Computed values

compound & symmetry & method & result \\
\hline
Ir3Rh3Ti2 & Pmmm & r2SCAN meta-GGA & real part ε1 of the complex permittivity for 633 nm light 13; imaginary part of the dielectric function at 633 nm 43 \\
UCaRbCl6 & P-31c & r2SCAN+U & average net Bader charge per Rb atom 0.90 e; average net Bader charge per Ca atom 1.60 e; average net Bader charge per U atom 2.14 e; average net Bader charge per Cl atom -0.77 e \\
Rb2W2O3(O2)4·3H2O & P-1 & HSE06 hybrid DFT & calculated band gap 4.83 eV \\
W5Nb2Ta4 & P-1 & r2SCAN meta-GGA & average net Bader charge per Ta atom 0.35 e; average net Bader charge per Nb atom 0.51 e; average net Bader charge per W atom -0.48 e \\
Pt2IrCr & P4/mmm & r2SCAN meta-GGA & (ρλ)_max (worst transport axis) 6.62 ×10⁻¹⁶ Ω m²; spin polarisation of the current 30 % \\
Na3CdIn3Cl8 & R-3m & HSE06 hybrid DFT & calculated band gap 3.10 eV \\
MnLaSe3 & P21/c & r2SCAN+rVV10 & electron effective mass in a direction tilted 4 degrees from the c axis 0.22 m_0; effective electron mass at 4° to the a* axis 2.1 m_0; electron effective mass along b 2.4 m_0 \\
Al6Mo & Cmcm & r2SCAN meta-GGA & volume-specific absorption cross-section σ_abs/V of a small sphere in H₂O (400–700 nm) 7.0 μm²/μm³; volume-specific absorption cross-section σ_abs/V of a small sphere in H₂O (700–1350 nm) 3.9 μm²/μm³ \\